DFT results

crystal, space group, case, method, result, observed
Sc2O3, R-3c, uniaxially strained by +2% along [0001], PBEsol, length of lattice vector a 5.296 Å; c-axis lattice parameter 14.44 Å; density ρ 3.917 g/cm3; mean nearest-neighbour (NN) spacing 2.062 Å; shortest Sc–neighbor distance in the first coordination shell 2.062 Å; longest Sc bond length in the first coordination shell 2.197 Å, "unstrained Sc2O3 (body-centred cubic, Ia-3): density 3.864 g/cm³"
Mg3CoSi2O8, Imma, -, PBE+U, length of lattice vector a 5.792 Å; unit cell dimension b 11.54 Å; c-axis lattice parameter 8.340 Å, -